DFT results

Within PBEsol, La2CrMoO8 (C2) (uniaxial strain ε = +2% along [001]) (remark: without LO-TO splitting) is found to have a highest optical phonon frequency at Γ of 830 cm⁻¹.